initially clean Ru(0001) surface with O at a coverage of 4.0 × 10¹⁴ cm⁻², recoil ejection of Ru from the surface, Ru given 9.804 eV along the outward surface normal, 9 Ru-Ru and 1 Ru-O bonds to the rest of the surface, Δz = 1.13 Å below the highest atom, 0.76 nm² cell, 0 K, single run
functional: r2SCAN molecular dynamics
restoring force F acting on the recoiling Ru atom at 13.74 fs: 4.01 eV/Å
restoring force F acting on the recoiling Ru atom at 25.51 fs: 2.35 eV/Å
restoring force F acting on the recoiling Ru atom at 40.89 fs: 2.60 eV/Å
restoring force F acting on the recoiling Ru atom at 58.16 fs: 2.80 eV/Å
restoring force F acting on the recoiling Ru atom at 76.16 fs: 2.18 eV/Å
restoring force F acting on the recoiling Ru atom at 97.16 fs: 1.93 eV/Å